Calculations on ScAl5N6 (P3m1) (-3% biaxial strain parallel to (0001)) with PET-OMAD-S (machine-learned potential) yield an energy relative to the unstrained cell of 24.81 meV/atom and a mean in-plane stress, positive in tension of -12.73 GPa.

With SevenNet-0 (machine-learned potential), we obtain for Bi2S3 (R-3c) (+1.6% uniaxial strain along [0001]) an energy relative to the unstrained cell of 0.527 meV/atom and a uniaxial stress, positive in tension of 0.423 GPa.

Calculations on K4SiGeP4 (I222) (+1% uniaxial strain parallel to [001]) with DFT (PBEsol) yield an energy relative to the unstrained cell of 0.333 meV/atom and a uniaxial stress, positive in tension of 0.388 GPa.

Calculations on PdTeO3 (P21/m) (-0.5% biaxial strain parallel to (001)) with r2SCAN+rVV10 yield an energy relative to the unstrained cell of 0.126 meV/atom and a mean in-plane stress, positive in tension of -0.257 GPa.

Calculations on magnesia (P42/mnm) (-1% uniaxial strain parallel to [110]) with DFT (PBEsol) yield an energy relative to the unstrained cell of 0.571 meV/atom and a uniaxial stress, positive in tension of -1.299 GPa.

With DFT (PBEsol), we obtain for magnesium telluride (Fm-3m) (+1.5% biaxial strain parallel to (111)) an energy relative to the unstrained cell of 3.516 meV/atom and a mean in-plane stress, positive in tension of 1.442 GPa.

Calculations on Pd7Cd (Fm-3m) (-1.2% uniaxial strain along [110]) with MACE-MPA-0 (machine-learned potential) yield an energy relative to the unstrained cell of 0.930 meV/atom and a uniaxial stress, positive in tension of -1.603 GPa.

Calculations on Cd2HgZnSe3S (Pmm2) (-1.2% biaxial strain parallel to (001)) with DFT (LDA) yield an energy relative to the unstrained cell of 1.282 meV/atom and a mean in-plane stress, positive in tension of -0.670 GPa.

Calculations on HfTi2SiC4 (P3m1) (-0.8% biaxial strain parallel to (0001)) with TM yield an energy relative to the unstrained cell of 1.238 meV/atom and a mean in-plane stress, positive in tension of -1.890 GPa.

Calculations on K2NiF4-type C2S (I4/mmm) (+2% biaxial strain parallel to (100)) with DFT (PBEsol) yield an energy relative to the unstrained cell of 8.297 meV/atom and a mean in-plane stress, positive in tension of 6.094 GPa.

With Stillinger-Weber (force field), we obtain for wurtzite cadmium selenide (P63mc) ((11-20)-plane biaxial strain: +1.6%, cell clamped out of plane) an energy relative to the unstrained cell of 5.554 meV/atom and a mean in-plane stress, positive in tension of 1.968 GPa.

Calculations on BaSbO3 (R-3) (-2.25% biaxial strain in the (11-20) plane) with SevenNet-0 (machine-learned potential) yield an energy relative to the unstrained cell of 9.512 meV/atom and a mean in-plane stress, positive in tension of -4.410 GPa.

With rVV10, we obtain for palladium selenite (P21/m) (-1.6% biaxial strain parallel to (001)) an energy relative to the unstrained cell of 0.528 meV/atom and a mean in-plane stress, positive in tension of -0.355 GPa.

With DFT (LDA), we obtain for BaHfV2O8 (P-3m1) (+1% biaxial strain in the (10-10) plane) an energy relative to the unstrained cell of 1.057 meV/atom and a mean in-plane stress, positive in tension of 1.039 GPa.

With HISS, we obtain for Sr2Au3Ge (R-3m) (+1.5% biaxial strain parallel to (0001)) (remark: doubtful) an energy relative to the unstrained cell of 2.648 meV/atom.

Calculations on NiPt2Au9 (C2/m) (-1.5% biaxial strain parallel to (001)) with EAM (force field) yield an energy relative to the unstrained cell of 5.257 meV/atom and a mean in-plane stress, positive in tension of -3.654 GPa.

Calculations on MgZnPbSnS4 (P2/m) (+2.4% uniaxial strain parallel to [010]) with r2SCAN+rVV10 yield an energy relative to the unstrained cell of 2.462 meV/atom and a uniaxial stress, positive in tension of 1.547 GPa.

With DFT (PBEsol), we obtain for Be4Si3CN8 (C2) (-2.4% uniaxial strain parallel to [001]) an energy relative to the unstrained cell of 7.260 meV/atom and a uniaxial stress, positive in tension of -12.19 GPa.

With DFT (PBEsol), we obtain for antiperovskite Sr3PbO (-2% biaxial strain parallel to (110)) an energy relative to the unstrained cell of 7.618 meV/atom and a mean in-plane stress, positive in tension of -2.372 GPa.

With MACE-MPA-0 (machine-learned potential), we obtain for SrAlGaB2O7 (R3) ((0001)-plane biaxial strain: +3%, cell clamped out of plane) an energy relative to the unstrained cell of 17.20 meV/atom and a mean in-plane stress, positive in tension of 5.916 GPa.

With optB88-vdW, we obtain for Pb5S3Se2 (R-3m) (-1.5% uniaxial strain parallel to [0001]) an energy relative to the unstrained cell of 1.026 meV/atom and a uniaxial stress, positive in tension of -0.736 GPa.

With AM05, we obtain for antiperovskite Sr3NSb ((001)-plane biaxial strain: -3%, cell clamped out of plane) an energy relative to the unstrained cell of 21.39 meV/atom and a mean in-plane stress, positive in tension of -4.415 GPa.

Calculations on α-magnesium dichloride (R-3m) ([1-100], [11-20] shear strain component = +5.4%) with r2SCAN+D4 yield an energy relative to the unstrained cell of 5.865 meV/atom and a shear stress of 1.560 GPa.

Calculations on niobium arsenide (I41md) (+1.2% biaxial strain parallel to (100)) with DFT (PBEsol) yield an energy relative to the unstrained cell of 3.390 meV/atom and a mean in-plane stress, positive in tension of 2.752 GPa.